| compound | case | functional | remark | result |
|---|---|---|---|---|
| anatase-phase TiO2 in which 2 La and 1 W replace Ti atoms in a cell of 8 formula units | energetically preferred among sampled configurations, mechanically free, P1 structure | r2SCAN+rVV10 | not checked against measurements; the anatase cell is probably only metastable; the anatase cell is partly reconstructed | effective coordination number (ECN) of titanium 4.6 |
| RP-structured Ba5Ti4O13 | stress-free, space group Fmm2 | r2SCAN+rVV10 | not checked against measurements | effective coordination number (ECN) of titanium 5.4; maximum Ti displacement from the ideal position 0.16 Å; maximum O displacement from the ideal position 0.11 Å |